Calculated properties

zinc-blende ZnSe in F-43m, Ge on Zn's site, in its lowest form at each charge by HSE06 (remark: not checked against measurements) -> thermodynamic transition level ε(+2/+1) relative to the valence band maximum at a hydrostatic volumetric strain of -1.5% 1.113 eV, thermodynamic transition level ε(+2/+1) relative to the valence band maximum at a hydrostatic volumetric strain of +1.5% 1.116 eV, (+2/+1) charge transition level above the VBM at -2% biaxial strain in the (001) plane 1.052 eV, (+2/+1) charge transition level above the VBM at +2% biaxial strain in the (001) plane 1.018 eV, CTL (+2/+1) referenced to the valence band edge at -1% strain, uniaxial loading along [110] 1.067 eV, CTL (+2/+1) referenced to the valence band edge at +1% strain, uniaxial loading along [110] 1.087 eV
glassy HfSiO4, reaction Hf-O + H2S → Hf-SH + H-O of one molecule with one Hf-O bond, one typical bond, r = 2.02 Å, θ(Hf–O–Hf) = 113°/147° to it, nearest neighbors of attacked Hf: 6 O, of leaving O: 3 Hf by rev-vdW-DF2 on r2SCAN+rVV10 geometries (remark: barely checked against measurements; a learned potential made the glass; other bonds change too; probably about 0.2 eV too low, to judge by coupled cluster on molecules; the search is unsure in glasses with a metal; the attacked bond doesn't fully break; includes a lasting rearrangement of the glass) -> transition state energy ETS (referenced to the free gas and pristine glass) 1.52 eV
Si3N4 on Si(001), N atom (bonded to 3 Si at 1.74 to 1.80 Å; 3.4 Å from the defect's centre; 2.5 Å into the amorphous Si3N4 from the interface) at an N vacancy (charge -1; 3.2 Å into the amorphous Si3N4 from the interface) in a stack by r2SCAN ΔSCF on HSE06 geometries (remark: atoms' shifts narrowly missed their lab check; one small model of the interface) -> N 1s BE shift vs. the same atom without the defect -0.77 eV
oxygen vacancy near the a-La2O3/a-SiO2 interface, z = 4.9 Å into a-La2O3 (z = 0 at interface 1), bonding neighbors: 4 La by r2SCAN (remark: one site in one model; the glass itself may hold the carrier; includes a wider rearrangement of the stack; the carrier is trapped on other atoms nearby; not converged with the cell's size; the same calculation in HSE06 missed its lab check) -> (0/-1) charge transition level above the a-La2O3 VBM 3.52 eV
amorphous In-Ga-Zn oxide (In:Ga:Zn = 1:1:2), Ga atom (bonded to 4 O; 3.57 Å from the defect) at an O vacancy (charge 0; the missing O was bonded to 2 Ga and 1 Zn; nearest metals Ga at 1.5 Å, Ga at 1.7 Å, Zn at 2.0 Å, Zn at 3.5 Å and Ga at 3.6 Å) by LAK on r2SCAN geometries (remark: such values missed their lab check; a learned potential made the glass) -> NQCC C_Q for Ga-71 13.1 MHz
cubic BN, S(N)-V(B) associate, charge +1, spin 1/2, about Cs symmetry, nucleus: N with 3 B at 1.53 to 1.56 Å, 2.86 Å from the atom with the most spin by HSE06 (remark: may be spin-contaminated) -> ¹⁴N isotropic hyperfine coupling constant -52.2 MHz, dipolar hyperfine coupling T of ¹⁴N (A∥ = A_iso + 2T) -29.5 MHz, e²Qq/h (¹⁴N) 2.53 MHz, EFG asymmetry parameter η 0.08, spin-up minus spin-down electron count in the atom's Voronoi cell -0.526 electrons, l = 0 projected spin population in the atom's PAW sphere -0.025 electrons
(10-10) surface of ruthenium carrying 6.5 Cl per nm² on the terrace, etch step *RuOCl + *Cl → RuOCl2(g) (the Ru is an adatom, and takes Cl from the terrace), 0.92 nm^2 surface supercell by r2SCAN+rVV10 (remark: not checked against measurements; r2SCAN+rVV10's magnetism here may be an artefact) -> E_rxn to the adsorbed product state 0.38 eV, reaction energy to the adsorbed product in its lowest form found 0.31 eV
amorphous oxide of In and Zn in the atomic ratio 1:2, O atom (bonded to 2 In and 1 Zn; to 3 In and 1 Zn without the defect; 3.19 Å from the defect) at an O vacancy holding one H (charge -1; as H on metal; the missing O was bonded to 4 Zn; nearest metals Zn at 1.6 Å, Zn at 1.6 Å, Zn at 1.8 Å, Zn at 2.1 Å and Zn at 3.3 Å) by r2SCAN (remark: such values missed their lab check; a learned potential made the glass; it may ionize in a larger cell; metals trap two of the electrons, and in HSE06 such forms are almost never as stable as charge +1) -> oxygen-17 quadrupolar coupling C_Q 2.78 MHz, EFG asymmetry parameter η 0.78
aqueous reaction of HF with SiF3–NHSiF3 (a molecular model of silicon nitride) to cleave the Si–N linkage, plus 3 explicit H2O, etchant conc. 1 M, proceeding associatively by ωB97M-V/SMD//B3LYP-D4 (remark: this method missed its lab check) -> TS4 free energy referenced to the infinitely separated reactants (Si–N bond rupture and H transfer, 25 °C) -20.1 kJ mol⁻¹, ΔG(separated reactants → product complex) at 25 °C -38.0 kJ mol⁻¹
gas-phase abstraction by F from Rh(N,N'-dimethylacetamidinate)(CO)2, giving Rh(CH3NC(CH3)NCH2)(CO)2 + HF, Me-amd: N,N'-dimethylacetamidinate by r2SCAN-D4//ωB97X-D3(BJ) (remark: the same calculation in ωB97M-V missed its lab check on transition metals' reaction enthalpies) -> 298 K reaction enthalpy -216.3 kJ mol⁻¹
rutile TiO2, Rh(Ti), net spin moment of 2 μB for the +1 charge state and 1 μB for the 0, metastable (not ground-state) structure at +1 and 0 by HSE06 (remark: depends on the cell's size; such values missed their lab check) -> full width at half maximum of the emission band at 0 K for electron capture at charge +1 0.47 eV
alpha-quartz GeO2 in P3121, Au on Ge's site by r2SCAN -> distance between Au and its nearest neighbor O in the +4 charge state 1.90 Å, displacement of Au from the lattice site in charge state +4 1.79 Å, distance between Au and its nearest neighbor O in the +3 charge state 1.90 Å, displacement of Au from the lattice site in charge state +3 1.45 Å, distance between Au and its nearest neighbor O in the 0 charge state 1.97 Å, displacement of Au from the lattice site in charge state 0 0.21 Å
amorphous oxide of Ga and Zn in the atomic ratio 1:2, O atom (bonded to 1 Ga and 2 Zn at 1.80 to 1.97 Å), non-defective cell, melt-quench realization 6 by HSE06 on r2SCAN geometries (remark: such values missed their lab check; a learned potential made the glass) -> oxygen-17 quadrupolar coupling C_Q 5.05 MHz
reaction Al(N(CH3)2)I2* → AlI2* + N(CH3)2* on Al/Cu-terminated η2-CuAl(001) (axes b < c < a) by RPBE//rev-vdW-DF2 (remark: the saddle has no imaginary mode on a rigid slab) -> activation energy (Ea) relative to the adsorbed reactant state 0.87 eV, saddle-point energy with respect to the gaseous reactant -0.61 eV
tetragonal SrTiO3, Ni(Ti), charge -1, spin 1/2, about C1 symmetry, nucleus: O with 1 Ni at 1.92 Å, 1 Ti at 1.92 Å and 4 Sr at 2.66 to 2.79 Å, 1.92 Å from the atom with the most spin by DD-PBE0 on HSE06 geometries (remark: some of the distortion may be the host's own) -> isotropic hyperfine interaction with the oxygen-17 nucleus -11.1 MHz, ¹⁷O dipolar hyperfine coupling T (A∥ = a_iso + 2T) 0.99 MHz, ¹⁷O quadrupolar coupling constant CQ -5.13 MHz, spin-up minus spin-down electron count in the atom's Voronoi cell -0.014 electrons
m-ZrO2, Ga(Zr)-F(i) associate, charge -1, spin 1/2, about C1 symmetry, nucleus: Zr with 8 O at 2.05 to 2.36 Å, 2.22 Å from the atom with the most spin by HSE06 (remark: this charge is never the stable one; the isotropic part lacks core polarization) -> anisotropic component (A∥ − A_iso)/2 of the ⁹¹Zr hyperfine tensor 0.41 MHz
WSe2, W knock-on, 2H polytype (6 Se neighbours), 150-atom box at 0 K on the r2SCAN+rVV10 lattice, knock-on aimed ~3° off one bond and away from its partner, 42° from head-on at a bonded neighbour, 47° from the c axis, clearing the Se atom 3.9 Å ahead by 1.4 Å, single 24.8 eV knock-on run by r2SCAN molecular dynamics -> PE at 96.32 fs, referenced to the perfect lattice 18.59 eV, PE at 143.34 fs, referenced to the perfect lattice 16.74 eV, PE at 210.89 fs, referenced to the perfect lattice 17.13 eV, PE at 320.12 fs, referenced to the perfect lattice 16.85 eV, PE at 473.75 fs, referenced to the perfect lattice 14.95 eV, PE at 706.25 fs, referenced to the perfect lattice 14.20 eV
bilayer of MoSiGeN4 (N-Si-N-Mo-N-Ge-N from the bottom) on MoSi2N4 in AbBcBbA CbBaBbC stacking, site order bottom to top, uppercase = anion, coherently strained layers by rev-vdW-DF2 with spin-orbit coupling (remark: not checked against measurements) -> theoretical band-gap energy 1.5 eV
SiH2I on the Si-terminated (112) surface of tetragonal WSi2 bearing 4.0 N(CH3)2 species per nm², cell cross-section 1.24 nm^2 by RPBE//rev-vdW-DF2 (remark: the same calculation in rev-vdW-DF2 missed its lab check on clean surfaces; an adsorbed state may be short-lived) -> adsorption energy difference from the bare surface (positive if weaker) 1.06 eV
Si(100)-(2×1), with one H on each dimer atom, band of the antisymmetric stretch of H bonded to two B (the lower in wavenumber of 2 such; one mode per cell) at the reacting site after the step Si-H* + B2H6 → Si-B2H5* + H2, 1.2 nm² cell by rev-vdW-DF2 (remark: the product may have lower forms) -> harm. freq. 1597 1/cm
the reaction H2O2* → 2 OH* on Ir(111) precovered with 2.9 PF3 per nm², 1.03 nm² cell by r2SCAN+rVV10//rev-vdW-DF2 (remark: the same calculation in rev-vdW-DF2 missed its lab check on clean surfaces' barriers; any barrier to entering the layer is left out) -> saddle-point energy with respect to the gaseous reactant -0.74 eV
orthorhombic TiSi2 in Cmcm, #63, unsupported 1.58-nm-thick nanosheet with (010) faces, made, [100] transport at 300 K, 11 atomic layers, two Si-terminated surfaces with an as-cut outer Si–Ti interlayer distance of 1.99 Å by r2SCAN (remark: not checked against measurements) -> G_ball/W 10.4 G₀/nm, Sharvin conductance per unit cross section GSh/A 0.512 ×10¹⁵ S/m², area-normalized ballistic conductance relative to bulk 1.41, ratio of electrical conductivity to that of the bulk for a common constant relaxation time 1.50
substitutional Co on the Hf site in freestanding 1T-HfSe2 monolayer by rev-vdW-DF2 -> lowest-energy charge state for a mid-gap Fermi level -1 e
hydroxylated monoclinic HfO2(-111) surface (2.3 terminal OH/nm², 2.3 bridging OH/nm²), surface Hf atom (bonded to 6 O, and to O of the adsorbate; 1.9 Å below the adsorbate-free surface's top heavy atom; one of 2 alike) beside the adsorbed product of the step Fe(CO)5 → Fe(CO)4* + CO, at a coverage of 0.76/nm² by r2SCAN on r2SCAN+rVV10 geometries (remark: the product may have lower forms) -> Bader effective charge of hafnium in the ground state 2.65 e, highest minus lowest initial-state Hf 4f7/2 core-level shift (CLS) among like atoms 0.10 eV